PBE0-D3(BJ)//ωB97X-D3(BJ) predicts that Rh(CH$_{2}$CHCH$_{2}$)(CO)$_{2}$ + CH$_{3}$C(O)OH → Rh(CH$_{3}$C(O)O)(CO)$_{2}$ + CH$_{3}$CHCH$_{2}$ (protonolysis, gas phase) (remark: the same calculation in ωB97M-V missed its lab check on transition metals' reaction enthalpies) has an enthalpy of reaction at 298 K of -2.7 kJ/mol.

PBE0-D3(BJ)//ωB97X-D3(BJ) gives vapor-phase SiF2 insertion into a bond of IrCl3 producing Ir(SiClF2)Cl2 (remark: the same calculation in ωB97M-V missed its lab check on transition metals' reaction enthalpies; strong spin-orbit coupling is left out) an enthalpy of reaction at 298 K of -324.7 kJ/mol.

ωB97M-V//ωB97X-D3(BJ) gives the homogeneous gas-phase step Co(2,4-pentanedionate)2 + NH$_{2}$ ⟶ Co(CH$_{3}$C(O)CHC(CH$_{2}$)O)(2,4-pentanedionate) + NH$_{3}$ (acac: acetylacetonate) (remark: this method missed its lab check on transition metals' reaction enthalpies) an enthalpy of reaction at 298 K of -53.1 kJ/mol, a reaction Gibbs free energy (T = 100 °C, p = 1 bar) of -53.9 kJ/mol, a reaction Gibbs free energy (T = 200 °C, p = 1 bar) of -54.4 kJ/mol, a reaction Gibbs free energy (T = 300 °C, p = 1 bar) of -55.0 kJ/mol and a reaction Gibbs free energy (T = 400 °C, p = 1 bar) of -55.6 kJ/mol.

CCSD(T)//ωB97X-D3(BJ) gives F + Ta(CH$_{3}$)$_{3}$Cl$_{2}$ → HF + Ta(CH$_{2}$)(CH$_{3}$)$_{2}$Cl$_{2}$ (abstraction, gas phase) (remark: the same calculation in ωB97M-V missed its lab check on transition metals' reaction enthalpies) an enthalpy of reaction at 298 K of -158.6 kJ/mol.

PW6B95-D3(BJ)//ωB97X-D3(BJ) predicts that the gas-phase formation of HfH$_{3}$I and SiH$_{3}$I from HfH$_{2}$I$_{2}$ and SiH$_{4}$ via ligand exchange (remark: not checked against measurements) has an enthalpy of reaction at 298 K of 129.2 kJ/mol.

PW6B95-D3(BJ)//ωB97X-D3(BJ) predicts that the gas-phase oxidative addition CoH(PF3)3 + SiH2Cl2 → CoH(SiH2Cl)Cl(PF3)3 (remark: the same calculation in ωB97M-V missed its lab check on transition metals' reaction enthalpies; an atom bridges the metal and another atom in the product) has an enthalpy of reaction at 298 K of -50.7 kJ/mol.

CCSD(T)//ωB97X-D3(BJ) gives the gas-phase metathesis of YCl$_{3}$ with SiH$_{3}$N(CH$_{3}$)$_{2}$ to form Y(N(CH$_{3}$)$_{2}$)Cl$_{2}$ and SiH$_{3}$Cl (remark: not checked against measurements) an enthalpy of reaction at 298 K of 64.5 kJ/mol.